DFT results

DFT-r2SCAN predicts that Ga₃CuMg₃Ge₂ (P-62m, hexagonal) has a nearest-neighbour bond length d(Cu–Ga) of 2.57 Å, a nearest-neighbour bond length d(Ga–Ge) of 2.61 Å and a nearest-neighbour bond length d(Mg–Cu) of 2.69 Å.

DFT-r2SCAN gives Sc3Mn8Al (P1) a logarithmic volume derivative of the magnetic moment of 1.03 and a bulk modulus of elasticity of 60.8 GPa.

r2SCAN+rVV10 gives C₄H₁₅NO₁₂Si₅ (P2₁, monoclinic) a mean net atomic charge of N from Bader analysis of -1.06 e, a mean net atomic charge of H from Bader analysis of 0.20 e, a mean net atomic charge of Si from Bader analysis of 3.35 e, a mean net atomic charge of C from Bader analysis of 0.24 e and a mean net atomic charge of O from Bader analysis of -1.64 e.

r2SCAN+rVV10 gives C₁₂H₁₄N₆O (Cc, monoclinic) a calculated energy band gap of 4.82 eV.

r2SCAN+rVV10 gives C12H26Br2CaN6O8 (P-1) a bulk-to-shear modulus ratio of 2.09, a longitudinal wave speed cL of 4.00 km s⁻¹, a transverse sound velocity of 2.17 km s⁻¹, a mean sound velocity vm of 2.42 km s⁻¹, a θ_Debye of 337 K and a minimum lattice thermal conductivity of 1.0 W/m·K.

r2SCAN+rVV10 gives MgAcCsTe₃ (P2₁/m, monoclinic) a mean net atomic charge of Cs from Bader analysis of 0.79 e, a mean net atomic charge of Mg from Bader analysis of 1.60 e, a mean net atomic charge of Ac from Bader analysis of 1.91 e and a mean net atomic charge of Te from Bader analysis of -1.43 e.

DFT-r2SCAN predicts that KSeF₆ (R-3m, rhombohedral) has a nearest-neighbour bond length d(Se–F) of 1.83 Å and a nearest-neighbour bond length d(K–F) of 2.87 Å.

DFT-r2SCAN gives La2Ni4GaSn3 (P-4m2) an E_f of -0.57 eV per atom.